DFT results

compound & space group & case & method & calculated band gap [eV] \\
\hline
NbW4Mo2 & Fmm2 & - & HSE06 & 0.00 \\
WOF3 & Cmcm & nanosheet, 1 layer thick & HSE06 & 0.00 \\